DFT results

Compound  Symmetry  System  Method  Remark  Indium-115 isotropic HFC constant [MHz]  ¹¹⁵In anisotropic HF coupling A_aniso (A∥ = A_iso + 2A_aniso) [MHz]
bixbyite In2O3  Ia-3  gallium atom occupying an indium lattice site, charge +1, spin 1/2, on the In site with 6 O at a mean 2.18 Å, about C1 symmetry, nucleus: In with 6 O at 2.12 to 2.32 Å, 4.85 Å from the atom with the most spin  hybrid DFT (HSE06)  the isotropic part lacks core polarization  -63.2  1.34
InGaZnO4  P2/m  tungsten atom occupying an indium lattice site next to an indium vacancy, Ga and Zn ordered in rows, charge +1, spin 1/2, on the In site with 6 O at a mean 2.19 Å and the In site with 6 O at a mean 2.19 Å, about C1 symmetry, nucleus: In with 6 O at 2.09 to 2.28 Å, 2.23 Å from the atom with the most spin  PBEsol on HSE06 geometries  the isotropic part lacks core polarization  -86.4  -1.65